At the r²SCAN level, orthorhombic La4Ge2C [Cmce] shows an average volume of lanthanum atoms by Bader partitioning of 25.2 Å3, an average volume of germanium atoms by Bader partitioning of 41.9 Å3 and an average volume of carbon atoms by Bader partitioning of 18.0 Å3.
According to r2SCAN+U, rhombohedral CaPuO4 [R-3m] has an average volume of calcium atoms by Bader partitioning of 11.3 Å3, an average volume of plutonium atoms by Bader partitioning of 13.3 Å3 and an average volume of oxygen atoms by Bader partitioning of 12.7 Å3.
According to r²SCAN, Au2ZnAl [P4mm] has an average volume of gold atoms by Bader partitioning of 23.1 Å3, an average volume of zinc atoms by Bader partitioning of 12.1 Å3 and an average volume of aluminum atoms by Bader partitioning of 7.3 Å3.
At the r²SCAN level, rhombohedral zinc orthogermanate [R-3] shows an average volume of zinc atoms by Bader partitioning of 10.8 Å3, an average volume of germanium atoms by Bader partitioning of 7.9 Å3 and an average volume of oxygen atoms by Bader partitioning of 15.2 Å3.
At the r²SCAN level, tetragonal MgNi2In [P4/mmm] shows an average volume of magnesium atoms by Bader partitioning of 5.4 Å3, an average volume of nickel atoms by Bader partitioning of 17.1 Å3 and an average volume of indium atoms by Bader partitioning of 17.9 Å3.
According to r²SCAN, tetragonal TiCuGaGe [P4/nmm] has an average volume of titanium atoms by Bader partitioning of 10.7 Å3, an average volume of copper atoms by Bader partitioning of 12.7 Å3, an average volume of gallium atoms by Bader partitioning of 17.2 Å3 and an average volume of germanium atoms by Bader partitioning of 18.4 Å3.
According to r²SCAN, Sr3Pd4In4 [I-43m] has an average volume of strontium atoms by Bader partitioning of 21.7 Å3, an average volume of palladium atoms by Bader partitioning of 24.6 Å3 and an average volume of indium atoms by Bader partitioning of 29.2 Å3.
At the r²SCAN level, Y4CuIn [C2/c] shows an average volume of yttrium atoms by Bader partitioning of 22.6 Å3, an average volume of copper atoms by Bader partitioning of 30.5 Å3 and an average volume of indium atoms by Bader partitioning of 46.0 Å3.
According to r²SCAN, Mg3Rh3CuZn2 [P-62m] has an average volume of magnesium atoms by Bader partitioning of 5.3 Å3, an average volume of rhodium atoms by Bader partitioning of 22.5 Å3, an average volume of copper atoms by Bader partitioning of 17.8 Å3 and an average volume of zinc atoms by Bader partitioning of 14.2 Å3.
According to r²SCAN, monoclinic LaN2 [C2/c] has an average volume of lanthanum atoms by Bader partitioning of 19.2 Å3 and an average volume of nitrogen atoms by Bader partitioning of 12.4 Å3.
At the r²SCAN level, La4Co3RuSi4 [P-4m2] shows an average volume of lanthanum atoms by Bader partitioning of 26.1 Å3, an average volume of cobalt atoms by Bader partitioning of 13.7 Å3, an average volume of ruthenium atoms by Bader partitioning of 18.7 Å3 and an average volume of silicon atoms by Bader partitioning of 20.5 Å3.
According to r²SCAN, rhombohedral Pr2Cr3Co14 [R-3m] has an average volume of praseodymium atoms by Bader partitioning of 18.5 Å3, an average volume of chromium atoms by Bader partitioning of 10.9 Å3 and an average volume of cobalt atoms by Bader partitioning of 13.3 Å3.
At the r²SCAN level, ScZrCu [Fmmm] shows an average volume of scandium atoms by Bader partitioning of 12.8 Å3, an average volume of zirconium atoms by Bader partitioning of 23.6 Å3 and an average volume of copper atoms by Bader partitioning of 21.0 Å3.
At the r²SCAN level, rhombohedral BaNbF6 [R-3m] shows an average volume of barium atoms by Bader partitioning of 23.5 Å3, an average volume of niobium atoms by Bader partitioning of 10.0 Å3 and an average volume of fluorine atoms by Bader partitioning of 14.7 Å3.
According to r²SCAN, orthorhombic NbVCr [Imma] has an average volume of niobium atoms by Bader partitioning of 15.9 Å3, an average volume of vanadium atoms by Bader partitioning of 12.6 Å3 and an average volume of chromium atoms by Bader partitioning of 14.8 Å3.
At the r²SCAN level, rhombohedral Ca7In10 [R-3m] shows an average volume of calcium atoms by Bader partitioning of 17.8 Å3 and an average volume of indium atoms by Bader partitioning of 37.2 Å3.
According to r²SCAN, tetragonal MgPdGa5 [P4/mmm] has an average volume of magnesium atoms by Bader partitioning of 5.9 Å3, an average volume of palladium atoms by Bader partitioning of 20.1 Å3 and an average volume of gallium atoms by Bader partitioning of 19.4 Å3.
At the r²SCAN level, RhCuAl2 [P4/mmm] shows an average volume of rhodium atoms by Bader partitioning of 23.7 Å3, an average volume of copper atoms by Bader partitioning of 16.4 Å3 and an average volume of aluminum atoms by Bader partitioning of 6.2 Å3.
At the r²SCAN level, Ag2ZrS3 [C2/m] shows an average volume of silver atoms by Bader partitioning of 20.6 Å3, an average volume of zirconium atoms by Bader partitioning of 12.7 Å3 and an average volume of sulfur atoms by Bader partitioning of 25.4 Å3.
At the r2SCAN+rVV10 level, Ba8Bi5I [I-4] shows an average volume of barium atoms by Bader partitioning of 31.6 Å3, an average volume of bismuth atoms by Bader partitioning of 58.5 Å3 and an average volume of iodine atoms by Bader partitioning of 52.4 Å3.
According to r2SCAN+rVV10, orthorhombic Ba2InGeTe5 [Cmc21] has an average volume of barium atoms by Bader partitioning of 28.2 Å3, an average volume of indium atoms by Bader partitioning of 23.2 Å3, an average volume of germanium atoms by Bader partitioning of 21.5 Å3 and an average volume of tellurium atoms by Bader partitioning of 43.0 Å3.
At the r²SCAN level, orthorhombic Zr5In6 [Immm] shows an average volume of zirconium atoms by Bader partitioning of 18.6 Å3 and an average volume of indium atoms by Bader partitioning of 26.3 Å3.
According to r2SCAN+rVV10, tetragonal Cs2SeBr4 [I4/mmm] has an average volume of cesium atoms by Bader partitioning of 38.3 Å3, an average volume of selenium atoms by Bader partitioning of 28.5 Å3 and an average volume of bromine atoms by Bader partitioning of 39.4 Å3.
According to r²SCAN, cubic La6Mg4Pd13 [Im-3m] has an average volume of lanthanum atoms by Bader partitioning of 22.1 Å3, an average volume of magnesium atoms by Bader partitioning of 8.2 Å3 and an average volume of palladium atoms by Bader partitioning of 24.0 Å3.
At the r²SCAN level, orthorhombic YSc2Rh [Cmcm] shows an average volume of yttrium atoms by Bader partitioning of 21.3 Å3, an average volume of scandium atoms by Bader partitioning of 17.9 Å3 and an average volume of rhodium atoms by Bader partitioning of 35.7 Å3.
According to r2SCAN+rVV10, tetragonal Sr2Ag3InSb4 [P-4m2] has an average volume of strontium atoms by Bader partitioning of 21.9 Å3, an average volume of silver atoms by Bader partitioning of 23.5 Å3, an average volume of indium atoms by Bader partitioning of 25.8 Å3 and an average volume of antimony atoms by Bader partitioning of 33.2 Å3.
According to r²SCAN, VIr4Ga3 [I4/mmm] has an average volume of vanadium atoms by Bader partitioning of 8.7 Å3, an average volume of iridium atoms by Bader partitioning of 18.0 Å3 and an average volume of gallium atoms by Bader partitioning of 10.2 Å3.
At the r2SCAN+rVV10 level, Rb3KW2S8 [P-3m1] shows an average volume of rubidium atoms by Bader partitioning of 30.8 Å3, an average volume of potassium atoms by Bader partitioning of 19.1 Å3, an average volume of tungsten atoms by Bader partitioning of 15.2 Å3 and an average volume of sulfur atoms by Bader partitioning of 37.6 Å3.
At the r2SCAN+rVV10 level, Sr2Rh3CuBi4 [P-4m2] shows an average volume of strontium atoms by Bader partitioning of 19.9 Å3, an average volume of rhodium atoms by Bader partitioning of 23.7 Å3, an average volume of copper atoms by Bader partitioning of 17.6 Å3 and an average volume of bismuth atoms by Bader partitioning of 27.7 Å3.
According to r²SCAN, tetragonal SmCo4B4 [P42/n] has an average volume of samarium atoms by Bader partitioning of 15.9 Å3, an average volume of cobalt atoms by Bader partitioning of 10.5 Å3 and an average volume of boron atoms by Bader partitioning of 8.5 Å3.
At the r²SCAN level, trigonal ordered ScMg0.5Zn1.5 [P-3m1] shows an average volume of scandium atoms by Bader partitioning of 12.2 Å3, an average volume of magnesium atoms by Bader partitioning of 6.4 Å3 and an average volume of zinc atoms by Bader partitioning of 25.5 Å3.
At the r²SCAN level, orthorhombic Pd4TlSb2As [Imm2] shows an average volume of palladium atoms by Bader partitioning of 18.2 Å3, an average volume of thallium atoms by Bader partitioning of 23.3 Å3, an average volume of antimony atoms by Bader partitioning of 22.2 Å3 and an average volume of arsenic atoms by Bader partitioning of 18.2 Å3.